RhAl₂ [Cmcm] by BEEF-vdW → density of states within about 0.2 eV of the Fermi level 0.295 states/eV per atom
PdNi₂AgSn₂ [Cmmm], (100) biaxial strain, ε_∥ = +2.4%, ε_⊥ = 0 by AM05 → density of states within about 0.2 eV of the Fermi level 0.530 states/eV per atom, energy relative to the unstrained cell 15.55 meV/atom, mean in-plane stress, positive in tension 5.683 GPa
Y₂FeZnC [P4/mmm], +1.2% axial strain in the [110] direction by PBEsol → density of states within about 0.2 eV of the Fermi level 0.413 states/eV per atom, energy relative to the unstrained cell 0.835 meV/atom, uniaxial stress, positive in tension 1.293 GPa
Hf₂TiAlC₄ [Pmmm] by r2SCAN+SOC → density of states within about 0.2 eV of the Fermi level 0.318 states/eV per atom
V [Fm-3m] by LDA → density of states within about 0.2 eV of the Fermi level 1.673 states/eV per atom, mean Fermi velocity 3.658 10⁵ m/s, energy relative to the bcc structure 285.2 meV/atom
LaMn₂Sb₂ [P-3m1] by PBEsol (remark: doubtful) → density of states within about 0.2 eV of the Fermi level 0.602 states/eV per atom
Ti3NbCu2 [P4/mmm] by BEEF-vdW → density of states within about 0.2 eV of the Fermi level 1.585 states/eV per atom
PdMn7 [Fm-3m], -3% biaxial strain in the (001) plane by PBEsol (remark: doubtful) → density of states within about 0.2 eV of the Fermi level 1.194 states/eV per atom, spin polarisation near the Fermi level -0.11 %, largest spin moment on one atom 1.795 μB, energy relative to the unstrained cell -5.994 meV/atom, mean in-plane stress, positive in tension -14.55 GPa
CaPtSiGe₂ [I4mm], (110) biaxial strain, ε_∥ = +2.4%, ε_⊥ = 0 by r2SCAN → density of states within about 0.2 eV of the Fermi level 0.324 states/eV per atom, energy relative to the unstrained cell 14.40 meV/atom, mean in-plane stress, positive in tension 4.764 GPa
WPt₃ [P6₃/mmc] by r2SCAN+rVV10 (remark: doubtful) → density of states within about 0.2 eV of the Fermi level 0.546 states/eV per atom
Ni₃InSn₂ [P6/mmm], -3% isotropic strain within the (0001) plane by r2SCAN → density of states within about 0.2 eV of the Fermi level 0.379 states/eV per atom, energy relative to the unstrained cell 27.81 meV/atom, mean in-plane stress, positive in tension -9.286 GPa
AgFeSe₂ [I-42d], lattice fixed to that of AgFeS₂ by PBEsol → density of states within about 0.2 eV of the Fermi level 0.483 states/eV per atom, largest spin moment on one atom 2.335 μB
CdLa₃O [Pm-3m] by HSE06 (remark: doubtful) → density of states within about 0.2 eV of the Fermi level 0.539 states/eV per atom
Ag₂HgPbS₂Te₂ [Fmm2] by r2SCAN → density of states within about 0.2 eV of the Fermi level 0.312 states/eV per atom
Pt2Se3Te [P3m1], +1% uniaxial strain along [1-100] by LDA → density of states within about 0.2 eV of the Fermi level 0.320 states/eV per atom
MoGeSi [C2/c], lattice fixed to that of TiGeSi by PBEsol → density of states within about 0.2 eV of the Fermi level 0.183 states/eV per atom, Drude plasma energy (mean over directions) 1.600 eV, resistivity times mean free path, ρλ (mean over directions) 62.50 10⁻¹⁶ Ω m²